1. Ca3Ga2Te2O12(110) slab (space group I-42d): r²SCAN (remark: may be polar) surface energy 1.1 J/m2
2. Cs4K3Ge13 (space group P3m1), (10-10) surface: r²SCAN surface energy 0.1 J/m2
3. Y4Hf4N9 (space group Immm), (010) surface: r²SCAN surface energy 1.5 J/m2
4. CsCdAlTe3(010) slab (space group C2221): r2SCAN+rVV10 surface energy 0.2 J/m2
5. CeZr2N4(101) slab (space group C2/m): r²SCAN surface energy 1.4 J/m2
6. K3Er2RhS6(10-1) slab (space group C2/m): r²SCAN surface energy 0.4 J/m2
7. Ta3Co3GaSiAs(120) slab (space group P212121), non-spin-polarized: r²SCAN surface energy 2.6 J/m2
8. K2NiF4-type Ca2SiO4(114) slab (space group I4/mmm): r²SCAN surface energy 1.1 J/m2
9. GaTiO3F (space group P4/m), (120) surface: r²SCAN surface energy 0.6 J/m2
10. K7Sc8SbSe18(331) slab (space group C2/m): r2SCAN+rVV10 surface energy 0.4 J/m2
11. Ni4IrB3(213) slab (space group I4/mcm), non-spin-polarized: r²SCAN surface energy 1.7 J/m2
12. SrAl2C2(111) slab (space group Fddd): r²SCAN surface energy 1.2 J/m2
13. ZrNiSn(10-11) slab (space group P-62m), non-spin-polarized: r²SCAN surface energy 1.5 J/m2
14. Sr3SnS(001) slab (space group Pnma): r2SCAN+rVV10 surface energy 0.7 J/m2
15. K14Pb17O24(010) slab (space group P1): r²SCAN (remark: perhaps lowered by a distortion) surface energy 0.4 J/m2
16. CoNi3P8 (space group R-3), (10-11) surface, no spin: r²SCAN surface energy 1.2 J/m2
17. In5Al7N7(100) slab (space group Cm): r²SCAN surface energy 0.2 J/m2
18. Lu15In4TiN20 (space group R3m), (01-15) surface: r²SCAN surface energy 1.2 J/m2
19. LuHgHf2N2(0001) slab (space group P63/mmc): r²SCAN surface energy 1.9 J/m2
20. MgZnAl2As2Te2 (space group P-421m), (102) surface: r²SCAN surface energy 0.5 J/m2
21. Ti2Au2N(0001) slab (space group P-3m1): r²SCAN surface energy 1.0 J/m2
22. Sc3RuBr4(100) slab (space group P21/m): r2SCAN+rVV10 surface energy 0.1 J/m2
23. TbIr3B2(20-21) slab (space group P6/mmm): r²SCAN surface energy 2.0 J/m2
24. Ta4Zn (space group P21/m), (001) surface: r²SCAN surface energy 1.3 J/m2
25. KCuSe2 (space group P4/mbm), (100) surface: r²SCAN surface energy 0.2 J/m2
26. Os3Ir (space group Pmmn), (201) surface: r²SCAN surface energy 3.5 J/m2
27. Cd2SiO4(21-31) slab (space group R-3): r2SCAN+rVV10 surface energy 1.0 J/m2
28. α-HfW2O8(100) slab: r²SCAN surface energy 0.6 J/m2
29. LiTiTa3N5(031) slab (space group Pmm2): r²SCAN surface energy 2.4 J/m2
30. Sc2GeAs(10-11) slab (space group R-3m): r²SCAN surface energy 1.0 J/m2
31. Ca3Sc4O9 (space group R3), (2-1-19) surface: r²SCAN surface energy 1.4 J/m2
32. ZnMoN2(0001) slab (space group P63/mmc): r²SCAN surface energy 1.6 J/m2